Calculated properties

| crystal | method | remark | result |
|---|---|---|---|
| isolated Pd atom adsorbed at the B-type ledge of Hf(0001) (triangular microfacet geometry) | transition-state theory on PBEsol | the same calculation in r2SCAN+rVV10 missed its lab check on barriers | rate per path of hopping on the terrace (25 °C) 1.4e+08 s⁻¹; rate per path of hopping on the terrace (100 °C) 9.7e+08 s⁻¹; rate per path of hopping on the terrace (250 °C) 8.9e+09 s⁻¹; rate per path of hopping on the terrace (400 °C) 3e+10 s⁻¹ |
| lone Mg adatom at a step of Cu(100) whose edge runs along a close-packed row | transition-state theory on PBEsol with r2SCAN+rVV10's prefactor | the same calculation in r2SCAN+rVV10 missed its lab check on barriers | rate per path of hopping on the terrace (25 °C) 3.4e+07 s⁻¹; rate per path of hopping on the terrace (100 °C) 3.6e+08 s⁻¹; rate per path of hopping on the terrace (250 °C) 5.2e+09 s⁻¹; rate per path of hopping on the terrace (400 °C) 2.3e+10 s⁻¹ |
| isolated Ni atom adsorbed at the B-type ledge of Ag(111) (triangular microfacet geometry) | transition-state theory on RPBE with r2SCAN+rVV10's prefactor | the same calculation in r2SCAN+rVV10 missed its lab check on barriers; only a scale, as the barrier is under 3 kT | rate per path of hopping on the terrace (25 °C) 3.2e+11 s⁻¹; rate per path of hopping on the terrace (100 °C) 4.7e+11 s⁻¹; rate per path of hopping on the terrace (250 °C) 7.2e+11 s⁻¹; rate per path of hopping on the terrace (400 °C) 9.1e+11 s⁻¹ |
| single Zr adatom at a type-A step edge (square microfacet) of Pt(111) | transition-state theory on RPBE with PBEsol's prefactor | the same calculation in r2SCAN+rVV10 missed its lab check on barriers; the adatom is metastable, as it's lower once it enters or rearranges the surface; only a scale, as the barrier is under 3 kT | rate per path of hopping on the terrace (250 °C) 1.5e+11 s⁻¹; rate per path of hopping on the terrace (400 °C) 2.9e+11 s⁻¹ |
| single Cr adatom at a type-A step edge (square microfacet) of Ir(111) | transition-state theory on r2SCAN+rVV10 | this method missed its lab check on barriers | rate per path of hopping on the terrace (25 °C) 7.3e+09 s⁻¹; rate per path of hopping on the terrace (100 °C) 2.3e+10 s⁻¹; rate per path of hopping on the terrace (250 °C) 8.9e+10 s⁻¹ |